At the DFT-r2SCAN level, IrPTe (Pca2₁, no. 29) (temperature: 300) shows a c-axis lattice thermal conductivity at 300 K from the Boltzmann transport equation with r2SCAN of 33.90 W/mK and a lattice thermal conductivity enhancement on isotopic purification at 300 K (r2SCAN) of 9.9 %.
According to DFT-r2SCAN, calcite-type AlBO3 (R-3c) (temperature: 300, grain: 20) has a c-axis lattice thermal conductivity at 300 K from the Boltzmann transport equation with r2SCAN of 42.56 W/mK.
According to r2SCAN+rVV10, SnIn₂ZnN₄ (Pmn2₁, no. 31) (temperature: 300, grain: 20) has a c-axis lattice thermal conductivity at 300 K from the Boltzmann transport equation with r2SCAN of 49.23 W/mK.
At the DFT-r2SCAN level, Cu₂SiTe₃ (Cc, no. 9) (temperature: 300) shows a c-axis lattice thermal conductivity at 300 K from the Boltzmann transport equation with r2SCAN of 6.09 W/mK.
At the DFT-r2SCAN level, MgAs2O6 (P-31m) (temperature: 300) shows a c-axis lattice thermal conductivity at 300 K from the Boltzmann transport equation with r2SCAN of 9.35 W/mK.
According to r2SCAN+rVV10, NbTlSe₃ (P2₁/c, no. 14) (temperature: 300) has a c-axis lattice thermal conductivity at 300 K from the Boltzmann transport equation with r2SCAN of 0.41 W/mK.
At the r2SCAN+rVV10 level, Ag₂ZnSnS₄ (silver zinc tin sulfide) (I4̄, no. 82) (temperature: 300) shows a c-axis lattice thermal conductivity at 300 K from the Boltzmann transport equation with r2SCAN of 0.65 W/mK.
According to DFT-r2SCAN, Bi₃DyPbSi₃O₁₃ (P6₃, no. 173) (temperature: 300) has a c-axis lattice thermal conductivity at 300 K from the Boltzmann transport equation with r2SCAN of 0.95 W/mK.
According to r2SCAN+rVV10, Pt₂GeS₆ (P3̄1m, no. 162) (temperature: 300) has a c-axis lattice thermal conductivity at 300 K from the Boltzmann transport equation with r2SCAN of 2.45 W/mK.
At the DFT-r2SCAN level, Ga₂ZnGeN₄ (I4̄2m, no. 121) (temperature: 300) shows a c-axis lattice thermal conductivity at 300 K from the Boltzmann transport equation with r2SCAN of 91.89 W/mK.
At the DFT-r2SCAN level, Ga₃La₂KGeAs₄O₂ (P2₁/m, no. 11) (temperature: 300) shows a c-axis lattice thermal conductivity at 300 K from the Boltzmann transport equation with r2SCAN of 2.43 W/mK.
At the r2SCAN+rVV10 level, Bi₂Ga₃InNa₄Sb₁₄ (Pm, no. 6) (temperature: 300) shows a c-axis lattice thermal conductivity at 300 K from the Boltzmann transport equation with r2SCAN of 0.31 W/mK.